DFT results

* stannite Cu2ZnGeS4 in I-42m: an optimally tuned hybrid (PBE-based) tuned share of exact exchange at short range 25.4 %, spread of the Wannier function that it's tuned on 0.76 Å²
* double perovskite barium nickel tungstate, temperature: 300: r2SCAN+U (remark: without scattering by spins) lattice thermal conductivity in its best direction at 300 K by the Boltzmann equation in r2SCAN+U 6.19 W/(m K), mean lattice thermal conductivity with one isotope of each element at 300 K by the Boltzmann equation in r2SCAN+U 6.26 W/(m K), lattice thermal conductivity along a at 300 K by the Boltzmann equation in r2SCAN+U 6.19 W/(m K), lattice thermal conductivity along b at 300 K by the Boltzmann equation in r2SCAN+U 6.19 W/(m K), lattice thermal conductivity along c at 300 K by the Boltzmann equation in r2SCAN+U 6.19 W/(m K)